DFT results

With PBEsol, we obtain for Rh7Zn5B3 in Pmma an electrical resistivity at 300 K of 15.0 μΩ cm.